hybrid DFT (HSE06) predicts that zirconium gold phosphide (ZrAu5P) (P4/mmm) has a N(E) within ~0.2 eV of E_F of 0.446 states/eV per atom. DFT-LDA predicts that ScCu2GaO4 (P-3m1) has a m_e* of 0.47 m0. DFT (r2SCAN) predicts that Cu2HgGeS2Te2 (C2) (biaxially strained by +2% in the (010) plane) (remark: without LO-TO splitting) has a top zone-centre optical mode of 320 cm-1. vdW-DF2 predicts that Mg2HgPb (Fm-3m) (remark: without LO-TO splitting) has a top zone-centre optical mode of 108 cm-1. DFT (r2SCAN) predicts that magnesium cadmium zinc sulfide (MgCd2ZnS4) (P3m1) has a harmonic mean of the directional hole effective masses of 0.568 m0. PBEsol+DMFT predicts that Ta2AlCo5 (C222) (+1.2% uniaxial strain along [100]) has a largest local d moment surviving at long times in the paramagnet of 0.576 Bohr magnetons, a largest instantaneous d-shell magnetic moment of 1.532 Bohr magnetons and an effective mass enhancement of 1.633. DFT-LDA predicts that calcium manganese arsenide (CaMnAs) (P4/nmm) (fixed BaMnAs cell) has a magnetic moment per atom of 0.68 μ_B/atom. DFT (PBEsol) predicts that cadmium scandium germanide (Cd2ScGe) (P4/mmm) (fixed Mg2ScGe cell) (remark: doubtful) has an average band velocity magnitude at E_F of 7.418 10⁵ m/s. DFT-LDA predicts that Co2AuCu intermetallic (P4/mmm) has a N(E) within ~0.2 eV of E_F of 1.233 states/eV per atom, an average band velocity magnitude at E_F of 2.407 10⁵ m/s, a spin polarization near the Fermi level of -78.58 % and a maximum local spin moment of 1.749 Bohr magnetons. DFT (r2SCAN) predicts that Zr8AsP3 (I4mm) has a calculated E_g of 0.00 eV. DFT-LDA predicts that copper indium gallium sulfide (Cu2InGaS4) (I-4) (-1.5% [110] uniaxial strain) has an E_strain of 1.259 meV per atom and a longitudinal stress in uniaxial tension (+) or compression (−) of -1.408 GPa. SevenNet-l3i5+D3(BJ) (machine-learned potential) predicts that Ga4CO4 (I-4) (remark: without LO-TO splitting) has a top zone-centre optical mode of 691 cm-1.